Calculated properties

Q: What does r2SCAN+rVV10 give for a (100)-oriented surface of GdFeO3-type bismuth manganite (thickness t = 11.2 Å)?
A: The net magnetization is 0.80 μB per atom.

Task: estimate the PET-MAD-S 1.6 (machine-learned potential) result for MoBiN₃ (C2/c).
Answer: G_Hill 33.90 GPa, Hill-averaged Young's modulus 78.75 GPa, highest phonon frequency at q = 0 for the cell used in the calculation 1055 cm⁻¹, Poisson's ratio from the Hill-averaged bulk and shear moduli 0.162, polycrystalline longitudinal sound velocity 3.460 km/s and shear sound speed (polycrystalline) 2.198 km/s

Task: estimate the LDA result for a sheet of CoSe (R-3m) (4 layers).
Answer: cleaving energy 0.22 J/m^2

Task: estimate the HSE06 result for the (010) surface of Cs2SrZn2Se4 (C2/m) (6.3 Å film).
Answer: E_vac − E_CBM 2.52 eV

Q: What does r2SCAN give for a neutral O-site vacancy (site 1 of 2) in Zn₃Rb₂O₄ (C2/c) (periodic cell with 36 atoms)?
A: The average outward displacement of the defect's nearest neighbors is -0.159 Å and the max. displacement of host atoms is 0.267 Å.

Task: estimate the r2SCAN result for a slab model of the (001) surface of CuAg₄ (approximately 11 Å in thickness, {103}-oriented in the parent tetragonal frame, palladium in place of the outermost silver).
Answer: electron work function 4.67 eV

Task: estimate the r2SCAN result for Zn incorporated on the In sublattice in ordered MgIn₁.₅Ga₀.₅O₄ (R3̄m) (substitution level 1/12).
Answer: calculated largest E_g near the Fermi energy 2.482 eV and calculated E_gap (HOMO-LUMO) 0.000 eV

Q: What does r2SCAN give for As substituting for S in KScS2 (R-3m) (1 in 14)?
A: The net magnetic moment of the simulation cell (spin only) is 1 μB and the largest local magnetic moment (spin contribution) is 0.410 μB.

Q: What does rMS-RPBEl give for Fe substituting for Ru in RuB (Immm) (25% Fe)?
A: The density of states within about 0.4 eV of the Fermi energy is 0.369 states/eV per atom.

Task: estimate the r2SCAN result for a (110)-oriented surface of Zn₂MnN₃ (Cmc2₁) (thickness t = 9.4 Å) (remark: not the ground state).
Answer: net magnetization 0.33 μB per atom

Task: estimate the MS0 result for a (110)-oriented surface of GaLaSe₂ (Pmc2₁) (thickness t = 10.2 Å).
Answer: E_vac − E_CBM 3.37 eV

Task: estimate the r2SCAN result for a (100)-oriented surface of Pt₄BaSi₄ (I4/m) (thickness t = 4.2 Å).
Answer: mean NN distance 2.462 Å, distance between the top and bottom atomic planes of the slab 2.928 Å and minimum interatomic distance 2.339 Å

Q: What does PBEsol+DMFT give for Ru substituting for Ti in L12 TiPd3 (Pm-3m) (1 in 8)?
A: The largest long-lived d-shell local moment in the paramagnetic state is 2.066 μB and the max. instantaneous d moment is 2.323 μB.

Task: estimate the HSE06 result for Al₆P₃AsSb₂ (Pm).
Answer: calculated largest E_g near the Fermi energy 1.375 eV and calculated E_gap (HOMO-LUMO) 1.375 eV

Q: What does HISS give for a (110)-oriented surface of ordered PdIn₀.₅Al₀.₅ (P4/mmm) (thickness t = 13.0 Å)?
A: The calculated E_g is 0.00 eV.

Task: estimate the PBEsol result for Sc substituting for Ni in NiSi2 (Fm-3m) (1 in 8).
Answer: ΔE_sub 2.52 eV

Task: estimate the PBEsol+DMFT result for Zn₂Co₅Mn (I4/mmm).
Answer: largest long-lived d-shell local moment in the paramagnetic state 2.896 μB and max. instantaneous d moment 3.221 μB

Task: estimate the N12 result for Cl incorporated on the S sublattice (site 1 of 3) in AlCrLa₃S₇ (P6₃) (substitution level 1/14) (remark: doubtful: the moment doesn't fit the electron count, so bands are partly filled on this k-mesh).
Answer: calculated E_gap (HOMO-LUMO) 0.000 eV

Q: What does PBEsol give for In₂YBa (P4/mmm)?
A: The density of states within about 0.4 eV of the Fermi energy is 0.667 states/eV per atom.

Task: estimate the PBEsol result for In₂AgAuNi (P3m1).
Answer: mean atomic volume 18.6 Å3/atom

Task: estimate the r2SCAN result for a neutral Hf-site vacancy in Zn₂Rh₄HfMg (P4/mmm) (periodic cell with 32 atoms).
Answer: density of states within about 0.4 eV of the Fermi energy 0.516 states/eV per atom

Q: What does MACE-MPA-0 (machine-learned potential) give for K incorporated on the Ba sublattice in Sn₂GaPtBa (I4mm) (substitution level 1/5)?
A: The ΔE_sub is 1.50 eV.

Task: estimate the r2SCAN+rVV10 result for a sheet of PtS2Cl2 (C2/m) (2 layers).
Answer: calculated direct gap E_g,dir 0.881 eV

Task: estimate the BEEF-vdW result for a (010)-oriented surface of Ga₂PdY₂ (C2/m) (thickness t = 6.4 Å).
Answer: electron work function 3.89 eV

Task: estimate the HSE06 result for a neutral Hf vacancy (site 2 of 2) in Hf2ZrN2 (R3m) (35-atom cell, from the pure elements) (remark: doubtful: it includes the strain energy of another functional's geometry).
Answer: formation energy 3.24 eV

Q: What does PBEsol give for a neutral Y-site vacancy in Co₃Y₂Ge (R3̄m) (periodic cell with 24 atoms) (remark: doubtful: the cells may be in different spin or electronic states, so their differences needn't come from the stated change)?
A: The density of states within about 0.4 eV of the Fermi energy is 1.171 states/eV per atom.

Q: What does PBEsol give for a slab model of the (110) surface of CaBa₂TeO₆ (ca. 12 Å thick, outermost oxygen exchanged for sulfur)?
A: The ionization potential is 4.88 eV.

Task: estimate the PBE0 result for Mn incorporated on the Cr sublattice (site 2 of 2) in Cr₂CaSe₄ (P2/m) (substitution level 1/8).
Answer: calculated largest E_g near the Fermi energy 0.663 eV, net magnetic moment of the simulation cell (spin only) 25 μB and largest local magnetic moment (spin contribution) 4.127 μB

Q: What does vdW-DF3-opt1 give for Sn₇ZnIr₄ (Immm) (dopants close together)?
A: The density of states within about 0.4 eV of the Fermi energy is 0.515 states/eV per atom.

Q: What does LDA give for a (112̄0)-oriented surface of Ni₃Si₄ (R3̄m) (thickness t = 9.0 Å)?
A: The density of states within about 0.2 eV of the Fermi energy is 0.355 states/eV per atom.

Task: estimate the PBEsol result for Sn₃PdSr₂ (Fmmm).
Answer: density of states within about 0.4 eV of the Fermi energy 0.454 states/eV per atom

Q: What does LDA give for CuIr₂Sc₃ (Cmmm) (remark: doubtful: it includes the strain energy of another functional's geometry)?
A: The formation energy from the elements is -0.80 eV/atom.